Computed values

At the r²SCAN level, La2Pd3CuZn4 in P-4m2 shows an EFG tensor eigenvalue Vzz for La of 1.99 ×10²¹ V/m², a La quadrupolar asymmetry parameter ηQ of 0.31, a size of the La NMR quadrupolar coupling CQ of 9.93 MHz, a highest nuclear quadrupole resonance frequency of lanthanum of 2.11 MHz, an EFG tensor eigenvalue Vzz for Cu of 2.40 ×10²¹ V/m² and a Cu quadrupolar asymmetry parameter ηQ of 0.00.

At the r²SCAN level, gadolinium rhodium silicide (GdRh2Si2) in I4/mmm shows an EFG tensor eigenvalue Vzz for Si of 1.04 ×10²¹ V/m² and a Si quadrupolar asymmetry parameter ηQ of 0.00.

According to r2SCAN+rVV10, rubidium sodium scandium iodide (Rb2NaScI6) in Fm-3m has an EFG tensor eigenvalue Vzz for Rb of 0.00 ×10²¹ V/m², an EFG tensor eigenvalue Vzz for Na of 0.00 ×10²¹ V/m², an EFG tensor eigenvalue Vzz for Sc of 0.00 ×10²¹ V/m², an EFG tensor eigenvalue Vzz for I of 19.0 ×10²¹ V/m², an I quadrupolar asymmetry parameter ηQ of 0.00 and a size of the I NMR quadrupolar coupling CQ of 316 MHz.

According to r²SCAN, MgIn2Ga6 intermetallic in P6/mmm has an EFG tensor eigenvalue Vzz for Mg of 0.23 ×10²¹ V/m², a Mg quadrupolar asymmetry parameter ηQ of 0.00, a size of the Mg NMR quadrupolar coupling CQ of 1.13 MHz, a highest nuclear quadrupole resonance frequency of magnesium of 0.338 MHz, an EFG tensor eigenvalue Vzz for In of 1.44 ×10²¹ V/m² and an In quadrupolar asymmetry parameter ηQ of 0.00.

According to r²SCAN, SrCa8Ir2 intermetallic in C2/m has an EFG tensor eigenvalue Vzz for Sr of -1.15 ×10²¹ V/m², a Sr quadrupolar asymmetry parameter ηQ of 0.92, a size of the Sr NMR quadrupolar coupling CQ of 8.46 MHz and a highest nuclear quadrupole resonance frequency of strontium of 1.31 MHz.

According to r2SCAN+U, potassium vanadium fluoride (K3VF6) in C2/m has an EFG tensor eigenvalue Vzz for V of 8.37 ×10²¹ V/m², a V quadrupolar asymmetry parameter ηQ of 0.34, a size of the V NMR quadrupolar coupling CQ of 10.5 MHz and a highest nuclear quadrupole resonance frequency of vanadium of 2.23 MHz.

According to r²SCAN, cobalt nickel silicide (Co2NiSi2) in P4/mbm has an EFG tensor eigenvalue Vzz for Co of -1.61 ×10²¹ V/m², a Co quadrupolar asymmetry parameter ηQ of 0.03, a size of the Co NMR quadrupolar coupling CQ of 16.4 MHz, a highest nuclear quadrupole resonance frequency of cobalt of 3.51 MHz, an EFG tensor eigenvalue Vzz for Ni of -3.87 ×10²¹ V/m² and a Ni quadrupolar asymmetry parameter ηQ of 0.00.

At the r²SCAN level, UNi2Ru intermetallic in P4/mmm shows an EFG tensor eigenvalue Vzz for Ni of -5.27 ×10²¹ V/m², a Ni quadrupolar asymmetry parameter ηQ of 0.13, a size of the Ni NMR quadrupolar coupling CQ of 20.7 MHz, a highest nuclear quadrupole resonance frequency of nickel of 10.4 MHz, an EFG tensor eigenvalue Vzz for Ru of -13.3 ×10²¹ V/m² and a Ru quadrupolar asymmetry parameter ηQ of 0.00.

At the r²SCAN level, Y8Pt3Se4S in R-3m shows an EFG tensor eigenvalue Vzz for S of 1.80 ×10²¹ V/m², a S quadrupolar asymmetry parameter ηQ of 0.00, a size of the S NMR quadrupolar coupling CQ of 3.01 MHz and a highest nuclear quadrupole resonance frequency of sulfur of 1.51 MHz.

According to r2SCAN+rVV10, AgUI6 in P-31m has an EFG tensor eigenvalue Vzz for Ag of 1.14 ×10²¹ V/m², an Ag quadrupolar asymmetry parameter ηQ of 0.00, an EFG tensor eigenvalue Vzz for I of -17.8 ×10²¹ V/m², an I quadrupolar asymmetry parameter ηQ of 0.77, a size of the I NMR quadrupolar coupling CQ of 296 MHz and a highest nuclear quadrupole resonance frequency of iodine of 81.3 MHz.

At the r²SCAN level, Pt2Cu2P in Ccc2 shows an EFG tensor eigenvalue Vzz for Cu of 4.02 ×10²¹ V/m², a Cu quadrupolar asymmetry parameter ηQ of 0.50, a size of the Cu NMR quadrupolar coupling CQ of 21.4 MHz, a highest nuclear quadrupole resonance frequency of copper of 11.1 MHz, an EFG tensor eigenvalue Vzz for P of -1.50 ×10²¹ V/m² and a P quadrupolar asymmetry parameter ηQ of 0.25.

According to r²SCAN, ScMg2Pt9 in P4/mmm has an EFG tensor eigenvalue Vzz for Sc of -0.04 ×10²¹ V/m², a Sc quadrupolar asymmetry parameter ηQ of 0.00, a size of the Sc NMR quadrupolar coupling CQ of 0.229 MHz, a highest nuclear quadrupole resonance frequency of scandium of 0.049 MHz, an EFG tensor eigenvalue Vzz for Mg of 0.06 ×10²¹ V/m² and a Mg quadrupolar asymmetry parameter ηQ of 0.00.

At the r²SCAN level, calcium yttrium sulfide (CaYS2) in P63/mmc shows an EFG tensor eigenvalue Vzz for Ca of -0.89 ×10²¹ V/m², a Ca quadrupolar asymmetry parameter ηQ of 0.00, a size of the Ca NMR quadrupolar coupling CQ of 0.878 MHz, a highest nuclear quadrupole resonance frequency of calcium of 0.188 MHz, an EFG tensor eigenvalue Vzz for Y of 0.06 ×10²¹ V/m² and an Y quadrupolar asymmetry parameter ηQ of 0.00.

At the r²SCAN level, Al2(AsO4)(OH)3 in C2/m shows an EFG tensor eigenvalue Vzz for As of 3.13 ×10²¹ V/m², an As quadrupolar asymmetry parameter ηQ of 0.62, a size of the As NMR quadrupolar coupling CQ of 23.5 MHz and a highest nuclear quadrupole resonance frequency of arsenic of 12.5 MHz.

According to r²SCAN, strontium gadolinium ruthenium oxide (Sr2GdRuO6) in I4/m has an EFG tensor eigenvalue Vzz for Sr of -7.19 ×10²¹ V/m², a Sr quadrupolar asymmetry parameter ηQ of 0.00, a size of the Sr NMR quadrupolar coupling CQ of 53.1 MHz, a highest nuclear quadrupole resonance frequency of strontium of 8.84 MHz, an EFG tensor eigenvalue Vzz for Gd of -0.42 ×10²¹ V/m² and a Gd quadrupolar asymmetry parameter ηQ of 0.00.

According to r²SCAN, vanadium cobalt phosphide (VCoP) in Pnma has an EFG tensor eigenvalue Vzz for V of 2.12 ×10²¹ V/m², a V quadrupolar asymmetry parameter ηQ of 0.90, a size of the V NMR quadrupolar coupling CQ of 2.66 MHz, a highest nuclear quadrupole resonance frequency of vanadium of 0.521 MHz, an EFG tensor eigenvalue Vzz for Co of 0.96 ×10²¹ V/m² and a Co quadrupolar asymmetry parameter ηQ of 0.41.

According to r²SCAN, LaMg6Ag intermetallic in R-3m has an EFG tensor eigenvalue Vzz for La of -4.02 ×10²¹ V/m², a La quadrupolar asymmetry parameter ηQ of 0.00, a size of the La NMR quadrupolar coupling CQ of 20.0 MHz, a highest nuclear quadrupole resonance frequency of lanthanum of 4.29 MHz, an EFG tensor eigenvalue Vzz for Ag of 5.36 ×10²¹ V/m² and an Ag quadrupolar asymmetry parameter ηQ of 0.00.

At the r2SCAN+U level, bismuth iron aluminum oxide (Bi2FeAlO6) in R3 shows an EFG tensor eigenvalue Vzz for Fe of 2.45 ×10²¹ V/m², a Fe quadrupolar asymmetry parameter ηQ of 0.01, an EFG tensor eigenvalue Vzz for Al of 0.60 ×10²¹ V/m², an Al quadrupolar asymmetry parameter ηQ of 0.00, a size of the Al NMR quadrupolar coupling CQ of 2.12 MHz and a highest nuclear quadrupole resonance frequency of aluminum of 0.635 MHz.

At the r2SCAN+rVV10 level, KAmGeS4 in P21 shows an EFG tensor eigenvalue Vzz for K of 0.90 ×10²¹ V/m², a K quadrupolar asymmetry parameter ηQ of 0.26, a size of the K NMR quadrupolar coupling CQ of 1.31 MHz, a highest nuclear quadrupole resonance frequency of potassium of 0.660 MHz, an EFG tensor eigenvalue Vzz for Ge of -2.67 ×10²¹ V/m² and a Ge quadrupolar asymmetry parameter ηQ of 0.61.

At the r²SCAN level, Ta2RuRh in I4/mmm shows an EFG tensor eigenvalue Vzz for Ta of 1.86 ×10²¹ V/m², a Ta quadrupolar asymmetry parameter ηQ of 0.00, a size of the Ta NMR quadrupolar coupling CQ of 143 MHz, a highest nuclear quadrupole resonance frequency of tantalum of 30.5 MHz, an EFG tensor eigenvalue Vzz for Ru of 1.06 ×10²¹ V/m² and a Ru quadrupolar asymmetry parameter ηQ of 0.00.

At the r²SCAN level, PrCo3Ga2 intermetallic in P6/mmm shows an EFG tensor eigenvalue Vzz for Ga of -9.33 ×10²¹ V/m², a Ga quadrupolar asymmetry parameter ηQ of 0.76, a size of the Ga NMR quadrupolar coupling CQ of 38.6 MHz and a highest nuclear quadrupole resonance frequency of gallium of 21.1 MHz.

At the r²SCAN level, CrCo2GaC in P4/mmm shows an EFG tensor eigenvalue Vzz for Cr of -10.6 ×10²¹ V/m², a Cr quadrupolar asymmetry parameter ηQ of 0.00, a size of the Cr NMR quadrupolar coupling CQ of 38.5 MHz, a highest nuclear quadrupole resonance frequency of chromium of 19.2 MHz, an EFG tensor eigenvalue Vzz for Co of 4.67 ×10²¹ V/m² and a Co quadrupolar asymmetry parameter ηQ of 0.52.

According to r²SCAN, Co2Rh3 intermetallic in C2/m has an EFG tensor eigenvalue Vzz for Co of 1.68 ×10²¹ V/m², a Co quadrupolar asymmetry parameter ηQ of 0.04, a size of the Co NMR quadrupolar coupling CQ of 17.1 MHz and a highest nuclear quadrupole resonance frequency of cobalt of 3.66 MHz.

According to r²SCAN, LiAgS4O14 in P-1 has an EFG tensor eigenvalue Vzz for Li of 0.037 ×10²¹ V/m², a Li quadrupolar asymmetry parameter ηQ of 0.60, a size of the Li NMR quadrupolar coupling CQ of 0.036 MHz, a highest nuclear quadrupole resonance frequency of lithium of 0.019 MHz, an EFG tensor eigenvalue Vzz for Ag of -8.57 ×10²¹ V/m² and an Ag quadrupolar asymmetry parameter ηQ of 0.47.